{"compound": "diamond cubic Si", "system": "S-Ga pair (S_Si–Ga_Si), charge 0, spin 1/2, about C3v symmetry, nucleus: Si with 4 Si at 2.35 to 2.37 Å, 3.78 Å from the atom with the most spin, mean of 6 alike", "method": "HSE06 hybrid DFT", "remark": "probably depends on the cell's size; the isotropic part lacks core polarization", "Fermi-contact hyperfine coupling a for silicon-29 [MHz]": -17.5, "anisotropic part b of the silicon-29 hyperfine interaction (where A∥ = a + 2b) [MHz]": -0.89}
{"compound": "4H-SiC", "system": "Be-Be pair (Be_Si–Be_Si), 4H polytype, charge -1, spin 1/2, on the hexagonal site of Si and the hexagonal site of Si, about C1 symmetry, nucleus: Si with 4 C at 1.84 to 1.93 Å, 1.87 Å from the atom with the most spin", "method": "DD-PBE0 on HSE06 geometries", "remark": "the isotropic part lacks core polarization", "Fermi-contact hyperfine coupling a for silicon-29 [MHz]": 22.4, "anisotropic part b of the silicon-29 hyperfine interaction (where A∥ = a + 2b) [MHz]": -0.89}